[r2SCAN+rVV10] (110) face of rutile TiO₂ without adsorbates, reaction Ti* + NbCl5(g) → [1 Nb in Ti's place, with 1 Cl adsorbed]* + TiCl4(g) at a top Ti atom (originally bonded to 5 O), 1.15 nm^2 surface supercell (remark: not checked against measurements; sensitive to the slab's thickness): reaction energy of the conversion = -0.79 eV
[HSE06-D3(BJ)//r2SCAN+rVV10] clean Y₂O₃(111) slab with the bixbyite structure, reaction Y* + SiF4(g) → [1 Si in Y's place, with 1 F adsorbed]* + YF3(g) at a top Y atom (originally bonded to 5 O), 1.94 nm^2 surface supercell (remark: not checked against measurements): reaction energy of the conversion = 0.61 eV